r2SCAN gives the (111) intrinsic stacking fault in gallium antimonide [F-43m] (hole concentration 10×10²⁰ cm⁻³) an expansion normal to the fault of 0.046 Å.
r2SCAN-D4/SMD//B3LYP-D4 predicts that the aqueous cleavage of the Ti-N bond of Ti(NH2)3-NHTi(NH2)3 (a cluster model of a nitrogen-rich nitride of Ti) by HF with H3O⁺ (3 extra explicit H2O, [preassociated etchant] = 1 M, via initial coordination of the entering group to the metal) (remark: this method missed its lab check; the change with temperature is unreliable; the vibrations don't confirm a saddle; a lower path may exist; the metal has fewer neighbors than in many solids, so may react far more easily than its film; the metal may hold too few waters; ωB97M-V's barriers on metals are below measured ones; forms with a further bridge, which can be much lower, were left out) has a log10 of the Eyring rate per bond in s⁻¹ (80 °C, 1 mol/L of preassociated etchant) of -4.6.
r2SCAN with HSE06 band edges gives substitutional As on the Be site (As_Be) in α-beryllium oxide (remark: the host's gap may be too narrow) a transition level above valence band (+1/0) of 5.31 eV, a transition level below conduction band (+1/0) of 4.26 eV, a transition level above valence band (0/-1) of 6.12 eV and a transition level below conduction band (0/-1) of 3.44 eV.
RPBE//rev-vdW-DF2 gives the reaction Ir(acac)3(g) + 3/2 SiH(CH3)3(g) → Ir(s) + 3/2 SiH3OC(CH3)(CHC(CH3)(O))(g) + 3/2 Hacac(g) + 9/4 C2H4(g) (Hacac: acetylacetone (enol), acac: acetylacetonate) (remark: this method missed its lab check, putting depositions too far uphill) an electronic reaction energy of 2.25 eV, a reaction free energy with each gas at 1 bar (200 °C) of -0.29 eV, a reaction free energy with each gas at 1 bar (300 °C) of -0.74 eV and a reaction free energy with each gas at 1 bar (400 °C) of -1.19 eV.
PBEsol gives rock-salt MgO with 2 Be for Mg in 16 formula units (one quasi-random cell, (001) film at -1% biaxial strain, space group P1, pseudocubic axes a ≤ b, single domain at 0 K and fixed strain) (remark: not checked against measurements; r2SCAN+rVV10 misses the rise in permittivity seen in real (Be,Mg)O films) a permittivity between fields of ±1 MV/cm (normal to the film) of 11.0, a polarization induced by 1 MV/cm (normal to the film) of 0.88 μC/cm² and an energy density stored at 1 MV/cm (normal to the film) of 0.44 J/cm³.
ωB97X-D3(BJ) gives gaseous SeCl(OiPr)⁻ (doublet, anion of: chloro(isopropoxo)selenium) a Hirshfeld charge on the Se atom of -0.07 e, a Hirshfeld charge on the Cl atom of -0.62 e, a Hirshfeld charge on the isopropoxo ligand of -0.32 e, a Hirshfeld spin population on the Se atom of 0.75, a Hirshfeld spin population on the Cl atom of 0.10 and a Hirshfeld spin population on the isopropoxo ligand of 0.16.
r2SCAN predicts that 30° Shockley partials in gallium phosphide [F-43m] (Burgers vector 1/6⟨112⟩, line along ⟨110⟩, glide plane (111), core structure: glide set, with its core atoms paired along the line, dipole array with cores 19 Å apart) (remark: not checked against measurements) has a shortest Ga-P bond (at the Ga core) of 2.32 Å, a longest Ga-P bond (at the Ga core) of 2.46 Å and a Ga-Ga bond length (at the Ga core) of 2.48 Å.
transition-state theory on ωB97M-V//PBE0-D3(BJ) gives the gas-phase reaction ZnMe2 + H2S → ZnMe(SH) + CH4 (remark: not checked against measurements; the barrier from the reactants' complex may be much higher) a log10 of the rate per molecule in s⁻¹ under 100 Pa of the co-reactant (200 °C) of -6.0, a log10 of the rate per molecule in s⁻¹ under 100 Pa of the co-reactant (300 °C) of -4.3 and a log10 of the rate per molecule in s⁻¹ under 100 Pa of the co-reactant (400 °C) of -3.1.
LDA predicts that wurtzite GaN alloyed with Sc at 16.7% of the cation sites ((0001) film, +2% biaxial strain, one Ga40Sc8N48 SQS, single-domain) (remark: not checked against measurements) has an elastic constant C11 of 295 GPa, an elastic constant C12 of 121 GPa, an elastic constant C13 of 110 GPa, an elastic constant C33 of 268 GPa and an elastic constant C44 of 89 GPa.
HSE06 + one-dimensional multiphonon theory gives a N interstitial defect (N_i) in α-quartz silica [P3221] (total magnetization (μB): 0 for q = +1, 1 for q = 0) (remark: depends on where the coupling is taken; such values missed their lab check badly, and real capture can be far faster) a direct multiphonon capture cross-section at 300 K (hole capture at charge 0) of 1.9e-16 cm², a direct multiphonon capture cross-section at 150 K (hole capture at charge 0) of 2.2e-16 cm², a direct multiphonon capture cross-section at 450 K (hole capture at charge 0) of 2.1e-16 cm², a direct multiphonon capture coefficient at 300 K (hole capture at charge 0) of 1.1e-09 cm³/s and an activation energy of the capture cross-section near 300 K (hole capture at charge 0) of 0.00 eV.
r2SCAN-D4//ωB97X-D3(BJ) gives gaseous CoBr(CO)2⁺ (quartet, cation of: bromodicarbonylcobalt) an electronic energy of the doublet relative to the quartet of 0.02 eV.
PBEsol gives an anatase cell of 16 TiO2 units with aluminum replacing 1 of the titanium atoms and 1 H in the interstices (lowest-energy configuration found, zero stress, space group P1, axes of the ideal anatase cell with a ≤ b) (remark: the same calculation in PBEsol on the r2SCAN+rVV10 structure missed its lab check) an optical permittivity along a of 6.57, an optical permittivity along b of 6.49 and an optical permittivity along c of 5.96.
PBEsol predicts that tantalum [Im-3m] (under (110)[1-10] shear, all other stress components relaxed) has a true shear stress (at 31.5% shear strain) of 11.3 GPa, a true shear stress (at 33.2% shear strain) of 10.8 GPa and a true shear stress (at 35% shear strain) of 9.55 GPa.
HSE06 predicts that a H interstitial defect (H_i) in rutile titanium dioxide has a distance from the H atom to its nearest neighbour, O (charge +1) of 0.97 Å and a distance from the H atom to its nearest neighbour, O (charge 0) of 0.97 Å.
PBE0-D3(BJ) gives gaseous SiBr3CH3 a dipole moment of 1.82 D, a HOMO energy of -8.36 eV, a calculated HOMO-LUMO gap of 7.39 eV, a zero-point energy of 107.8 kJ/mol and a standard entropy at 298 K of 383 J/(mol K).
r2SCAN predicts that wurtzite GaN alloyed with B at 4.17% of the cation sites ((0001) film, +3% biaxial strain, one Ga46B2N48 SQS, single-domain) (remark: not checked against measurements) has a piezoelectric constant e33 of 1.06 C/m², a piezoelectric constant e31 of -0.10 C/m², a piezoelectric constant e15 of -0.05 C/m² and a piezoelectric constant e31,f of a clamped film of -0.36 C/m².